{"compound": "hexagonal SiC (4H, P6₃mc) with 1.3×10²¹ V atoms/cm³ occupying 2.78% of the C positions", "system": "neutral dopants in a periodic supercell, hexagonal site with 4 Si neighbours, lattice fixed at the undoped host's r2SCAN values, site symmetry m, without spin-orbit coupling", "method": "TASK on r2SCAN geometries", "remark": "not checked against measurements; another form is close in energy, and other methods may prefer it", "calculated band center of the lowest spin-majority impurity band in the band gap, measured from the valence band maximum [eV]": 0.35, "calculated bottom of the lowest majority-spin impurity band in the gap, above the valence band edge [eV]": 0.27, "calculated top of the lowest majority-spin impurity band in the gap above the valence band edge [eV]": 0.44, "lowest in-gap impurity-band filling (majority spin) [%]": 100, "share on V of the lowest majority-spin impurity band in the gap [%]": 49, "V neighbor projection of the lowest majority-spin in-gap impurity band [%]": 18}
{"compound": "Mn-doped ZnO (P63mc, 2.78% of Zn sites substituted, 1.2×10²¹ cm⁻³)", "system": "periodic dopants in the neutral charge state, lattice vectors of the r2SCAN-relaxed undoped host, spin-orbit effects omitted", "method": "LAK on r2SCAN geometries", "remark": "not checked against measurements", "calculated band center of the lowest spin-majority impurity band in the band gap, measured from the valence band maximum [eV]": 0.11, "calculated bottom of the lowest majority-spin impurity band in the gap, above the valence band edge [eV]": 0.07, "calculated top of the lowest majority-spin impurity band in the gap above the valence band edge [eV]": 0.15, "lowest in-gap impurity-band filling (majority spin) [%]": 100, "share on Mn of the lowest majority-spin impurity band in the gap [%]": 66, "Mn neighbor projection of the lowest majority-spin in-gap impurity band [%]": 16}